With r²SCAN+rVV10 shifted to the HSE06 gap, we obtain for Rb2Hg2Te2S (space group No. 12) a refractive index n (λ → ∞) of 2.70, an ε_∞ of 7.31, a refractive index at 589 nm of 2.94, a Δn (long-wavelength limit) of 0.429, a birefringence value (Δn) at λ = 589 nm of 0.535 and a direct absorption edge (α = 1 μm⁻¹) of 1.55 eV. Calculations on bismuth oxysulfide (space group No. 139) with r²SCAN shifted to the HSE06 gap + spin-orbit coupling yield a refractive index n (λ → ∞) of 3.19, an ε_∞ of 10.2, a refractive index at 589 nm of 4.04, a Δn (long-wavelength limit) of 0.311, a birefringence value (Δn) at λ = 589 nm of 0.855 and a direct absorption edge (α = 1 μm⁻¹) of 2.04 eV. With r²SCAN+rVV10 shifted to the HSE06 gap, we obtain for CsErZnTe3 (space group No. 63) a refractive index n (λ → ∞) of 2.53, an ε_∞ of 6.39, a refractive index at 589 nm of 2.80, a Δn (long-wavelength limit) of 0.170, a birefringence value (Δn) at λ = 589 nm of 0.303 and a direct absorption edge (α = 1 μm⁻¹) of 2.32 eV. With r²SCAN shifted to the HSE06 gap, we obtain for RaAg2SiS4 (space group I222) a refractive index n (λ → ∞) of 2.32, an ε_∞ of 5.38, a refractive index at 589 nm of 2.43, a Δn (long-wavelength limit) of 0.101, a birefringence value (Δn) at λ = 589 nm of 0.111 and a direct absorption edge (α = 1 μm⁻¹) of 3.39 eV.